Co3Ir (P-6m2, no. 187)
functional: PET-OMat-S (machine-learned potential)
volume: 12.1 Å³ per atom

ZnSiO3 (Ibam, no. 72), uniaxially strained by +1% along [010], zero transverse strain
functional: LDA
electron effective mass: 0.45 electron masses

Zr4Co7Ge6 (Im-3m, no. 229), uniaxially strained by +3% along [001], zero transverse strain
functional: MACE-MPA-0 (machine-learned potential)
energy relative to the unstrained cell: 10.25 meV/atom
uniaxial stress, positive in tension: 7.293 GPa

Ga2AlN3 (C2/c, no. 15)
functional: LDA
hole mass (harmonic mean over directions): 0.621 m_e

Sb2RuFeO6 (R3, no. 146)
functional: LDA+U
density of states within about 0.2 eV of the Fermi level: 0.490 states/eV per atom
spin polarisation near the Fermi level: 90.52 %
largest spin moment on one atom: 4.003 μB

Na2TaOsO6 (R-3, no. 148)
functional: CHGNet 0.3.0 (machine-learned potential)
elastic constant C44: 45.68 GPa
Poisson's ratio (Hill average): 0.309
longitudinal speed of sound in a polycrystal: 5.058 km/s
transverse speed of sound in a polycrystal: 2.661 km/s
elastic Debye temperature: 388.5 K

PbIn2Te4, nanosheet, at the lattice parameters of PbBi2Te4
functional: r2SCAN
electron affinity: 5.39 eV

PbIn9 (C2, no. 5)
functional: MACE-MPA-0 (machine-learned potential)
volume: 27.9 Å³ per atom

NaSr2NbS6 (Fm-3m, no. 225)
functional: PBEsol
density of states within about 0.2 eV of the Fermi level: 0.788 states/eV per atom

Sr2ZrHfO6 (Amm2, no. 38), 2 GPa
functional: PBE
electron effective mass: 0.57 electron masses

monoclinic K2SnBr6
functional: r2SCAN+rVV10
electron effective mass: 0.64 electron masses

Cd3HgSe3Te (P3m1, no. 156)
functional: PET-OMAD-S (machine-learned potential)
formation energy: -0.43 eV per atom

1T-RhTe2 (P-3m1), +2.4% biaxial strain in the (0001) plane, other dimensions held
functional: PET-MAD-S 1.6 (machine-learned potential)
lowest optical phonon at the zone centre (negative if imaginary): 103.0 cm⁻¹

VFeP2S6 (C2, no. 5), 1 GPa
functional: rVV10
lattice constant a: 5.815 Å
lattice constant b: 10.43 Å
lattice constant c: 6.534 Å
density: 3.162 g/cm³
mean distance to the nearest neighbour: 2.137 Å
shortest distance from Fe to its first shell of neighbours: 2.406 Å

TaNb2C3 (Cm, no. 8)
functional: PET-MAD-S 1.6 (machine-learned potential)
volume: 11.6 Å³ per atom

TaNbO4 (Cmmm, no. 65), 12 GPa
functional: PBE
density of states within about 0.2 eV of the Fermi level: 0.448 states/eV per atom